First-principles data

r2SCAN meta-GGA run on Au3Ag4In5 (Cm), -2.25% biaxial strain in the (010) plane, other dimensions held finished: density of states within about 0.4 eV of the Fermi level = 0.266 states/eV per atom, mean in-plane stress, positive in tension = -4.818 GPa
GGA-PBE run on ordered Mg0.5Cd0.5SnO3 (R3), at 9 GPa finished: volume = 11.8 Å³/atom
SevenNet-l3i5 (machine-learned potential) run on GaAl2F9 (P4/mmm), -1.5% uniaxial strain along [110] finished: energy relative to the unstrained cell = 1.301 meV/atom, uniaxial stress, positive in tension = -2.191 GPa
GGA-PBE run on ordered Al0.5In0.5BSb2 (P-4m2), +1% biaxial strain in the (110) plane finished: lattice constant a = 4.067 Å, lattice constant c = 24.62 Å, density = 5.304 g/cm³, mean distance to the nearest neighbour = 2.476 Å, shortest distance from In to its first shell of neighbours = 2.803 Å, longest distance from In to its first shell of neighbours = 2.805 Å